Computed values

cyclopentadiene adsorbed on Al/Ni-terminated NiAl(110) was studied in optB88-vdW//rev-vdW-DF2 (remark: the same calculation in rev-vdW-DF2 missed its lab check), where its adsorption energy (negative if bound) equals -0.52 eV and its formation energy (against CH4(g) and H2(g)) equals 5.45 eV.
Within r2SCAN-D4/SMD//B3LYP-D4 with no outer waters, the aqueous-phase transformation of the distorted octahedral complex [WO2Cl(OH)(H2O)2] into the trigonal bipyramidal complex [WO2Cl(OH)(H2O)] (both singlets) (balanced by liquid water) (remark: not checked against measurements) is found to have a standard Gibbs energy change at 25 °C of 18.8 kJ/mol.
Within ωB97M-V//ωB97X-D3(BJ), the gas-phase dissociative ionization e⁻ + BCl2(Me-amd) → BCl(Me-amd) + Cl⁺ + 2 e⁻ (Me-amd: N,N'-dimethylacetamidinato) (remark: not checked against measurements) is found to have a thermochemical threshold energy at 0 K of 17.48 eV.
Within DFT (PBEsol), beryllium-doped Hf0.5Zr0.5O2, monoclinic P21/c polymorph, 6.25% cation-site substitution, 3.12% of O sites vacant as compensation (stress-free, one quasi-random Hf15Zr15Be2O62 cell) (remark: not checked against measurements) is found to have a mean optical permittivity of 4.93.
Er replacing In in zinc-blende InP (space group No. 216) (neutral, 1e20 defects/cm³) was studied in r2SCAN + T-matrix and Boltzmann transport (remark: this method missed its lab check), where its lattice thermal conductivity at 200 K equals 36.3 W/(m K), its lattice thermal conductivity at 400 K equals 20.1 W/(m K) and its lattice thermal conductivity at 600 K equals 13.8 W/(m K).
InGaZnO4 (R3m) with La on 25% of the Zn sites (3.1×10²¹ cm⁻³) (crystal with Ga and Zn in separate layers, periodic array of neutral dopants, at the undoped r2SCAN lattice, no spin-orbit coupling) was studied in HSE06 on r2SCAN geometries (remark: not checked against measurements; the valence band edge is ill-defined), where its shift on doping of the fourth-lowest level into which the valence band edge splits equals -0.642 eV, its spectral weight of the fourth-lowest level into which the valence band edge splits equals 11 %, its shift on doping of the fifth-lowest level into which the valence band edge splits equals -0.370 eV and its spectral weight of the fifth-lowest level into which the valence band edge splits equals 22 %.
The reaction OctSH → C8H17S* + H* (by S-H scission, opening one of the surface's Si-O bonds; OctSH = 1-octanethiol) on a-SiO2 (4.1 OH/nm²) (2.90 nm² cell) was studied in r2SCAN+rVV10 (remark: one patch of a glass that a learned potential made; the slab has a lower form), where its H-O distance at the transition state (a bond that the reaction forms) equals 1.19 Å, its S-Si distance at the transition state (a bond that the reaction forms) equals 2.33 Å, its S-H distance at the transition state (a bond that the reaction breaks) equals 1.63 Å, its O-Si distance at the transition state (a bond that the reaction breaks) equals 1.86 Å and its lower bound on the transition state's imaginary frequency equals 891 cm-1.
Within HSE06 hybrid DFT, a defect pair of Na replacing Mg and an O vacancy in rock-salt MgO (in its lowest form at each charge) (remark: the supercell may bias an open shell's anisotropy; not checked against measurements) is found to have a change in formation energy at a hydrostatic volume change of -1.5% (charge 0) of 94 meV, a change in formation energy at a hydrostatic volume change of +1.5% (charge 0) of -98 meV, a change in formation energy at -2% biaxial strain in the (001) plane in the most favourable orientation (charge 0) of 125 meV, a change in formation energy at +2% biaxial strain in the (001) plane in the most favourable orientation (charge 0) of -261 meV, a change in formation energy at -1% strain under uniaxial stress along [110] in the most favourable orientation (charge 0) of 30 meV and a change in formation energy at +1% strain under uniaxial stress along [110] in the most favourable orientation (charge 0) of -63 meV.
Within scalar-relativistic LDA, the Cl–Mo pair (neutral atoms, isolated) (lowest electronic state found, relative to the separate atoms) (remark: not checked against measurements) is found to have an interaction energy (0.25 Å apart) of 7741.4 eV, an interaction energy (0.3 Å apart) of 5091.7 eV, an interaction energy (0.35 Å apart) of 3546.8 eV, an interaction energy (0.4 Å apart) of 2499.1 eV, an interaction energy (0.45 Å apart) of 1777.0 eV and an interaction energy (0.5 Å apart) of 1300.7 eV.
Within HSE06 on r2SCAN geometries, a Zn atom (neighbours O at 1.86, 1.97, 2.01 and 2.06 Å; H at 1.85 Å; nearest metal Zn at 2.81 Å; 1.85 Å from the defect) at interstitial H (charge 0; as H on metal; nearest metals Zn at 1.9 Å, In at 2.7 Å, Ga at 2.9 Å, Ga at 3.2 Å and In at 3.2 Å) in amorphous InGaZnO4 (remark: a learned potential made the glass; the structure isn't a minimum in HSE06; the isotropic part lacks core polarization; this form is never the stable one in HSE06) is found to have an isotropic ⁶⁷Zn hyperfine coupling of -57.8 MHz, a principal ⁶⁷Zn hyperfine value (smallest in size) of -43.9 MHz, a principal ⁶⁷Zn hyperfine value (middle in size) of -59.0 MHz and a principal ⁶⁷Zn hyperfine value (largest in size) of -70.6 MHz.
Within transition-state theory on HSE06-D3(BJ)//r2SCAN+rVV10 with a CCSD(T) cluster correction, the reaction Ge2H6(g) → Ge2H5* + H* (dissociative adsorption) at two bonded surface atoms (bare Si and bare Si) on otherwise H-passivated Si(110) surface (1.25 nm² cell) (remark: r2SCAN+rVV10 missed its lab check on barriers) is found to have a log10 of the rate constant of crossing the barrier in s⁻¹ (from the adsorbed state, 800 °C) of 10.3 and a log10 of the rate constant of crossing the barrier in s⁻¹ (from the adsorbed state, 1000 °C) of 10.7.
Within r2SCAN meta-GGA, copper substituted for aluminum at the (101)[010] symmetrical tilt grain boundary in theta-CuAl2 (substituting for Al 2.4 Å from the boundary plane, one antisite atom per 0.92 nm²) (remark: not checked against measurements; a lower structure of the clean boundary exists) is found to have a segregation energy from a substitutional site in bulk CuAl2 (negative if bound) of -0.16 eV.